Calculations on PuZnKSe3 (space group Cmcm, orthorhombic) with r2SCAN+rVV10 yield an average QTAIM charge of K of 0.83 e, an average QTAIM charge of Zn of 0.71 e, an average QTAIM charge of Pu of 1.72 e and an average QTAIM charge of Se of -1.09 e.